* Y3ScIn4 [Im-3m]: HSE06 hybrid DFT density of states within about 0.2 eV of the Fermi energy 0.388 states/eV per atom
* Nb2Ir5Mn [Amm2]: r2SCAN meta-GGA density of states within about 0.2 eV of the Fermi energy 0.454 states/eV per atom, DOS spin polarization near E_F 6.07 %, largest local spin magnetic moment μ_spin 3.531 μB